First-principles data

Formula	Space group	Case	Method	Result
In5Ag4Au3	Cm	-1.5% biaxial strain in the (010) plane	SevenNet-0 (machine-learned potential)	energy relative to the unstrained cell 2.167 meV/atom; mean in-plane stress, positive in tension -1.092 GPa
Pb3NiP4	I-42m	-2% biaxial strain in the (100) plane	MACE-MPA-0 (machine-learned potential)	energy relative to the unstrained cell 1.514 meV/atom; mean in-plane stress, positive in tension -0.504 GPa
In4Te2SeS	-	freestanding sheet, +0.75% uniaxial strain along a shortest lattice vector	MACE-MPA-0 (machine-learned potential)	energy relative to the unstrained cell 0.247 meV/atom; uniaxial stress, positive in tension 0.277 N/m
wurtzite cadmium telluride	P6_3mc	+1% uniaxial strain along [1-100]	bond-order (force field)	energy relative to the unstrained cell 0.463 meV/atom; uniaxial stress, positive in tension 0.431 GPa